Li2BaCaSbAs (space group C2/m) was studied in DFT (LDA) (remark: doubtful: it includes the strain energy of another functional's geometry), where its ΔE_mix vs. P-3m1 Li2BaCaAs2 and P-3m1 Li2BaCaSb2 equals 12.94 meV/atom.